{"compound": "wurtzite Al0.67Sc0.33N with Ca on 8.33% of the cation sites and Ti on 8.33% of the cation sites", "system": "stress-free, one quasi-random Al24Sc16Ti4Ca4N48 cell, single domain", "method": "r2SCAN+rVV10", "remark": "not checked against measurements; functionals disagree widely", "e33 [C m⁻²]": 2.92}